DFT results

amorphous InGaZnO4, Zn atom (with a share of the trapped electrons; neighbours O at 1.85, 1.88 and 1.95 Å; nearest metal In at 2.89 Å; 3.29 Å from the defect) at an O vacancy (charge 0; the missing O was bonded to 2 Ga and 1 Zn; nearest metals In at 2.1 Å, Zn at 2.1 Å, Ga at 2.2 Å, Ga at 2.9 Å and In at 3.2 Å) by r2SCAN (remark: a learned potential made the glass) → sphere-projected s population difference for the same atom (defective minus defect-free) 0.06